amorphous In-Zn-O with In:Zn = 1:3, Zn atom (bonded to 4 O; 3.35 Å from the defect) (the higher in shift of 2 such) at an O vacancy holding one H (charge +1; as H on metal; the missing O was bonded to 4 Zn; nearest metals Zn at 1.7 Å, Zn at 2.0 Å, Zn at 2.4 Å, Zn at 2.6 Å and Zn at 3.4 Å) | r2SCAN meta-GGA (remark: not checked against measurements; a learned potential made the glass; includes a lasting rearrangement of the glass; without the cell's charged background, about 0.2 eV higher per unit of positive charge; with the core hole its sign may differ) | initial-state Zn 1s core-level binding energy shift relative to the Zn average in the defect-free film: 0.13 eV | initial-state Zn 1s core-level binding energy shift relative to the same atom in the defect-free structure: 0.16 eV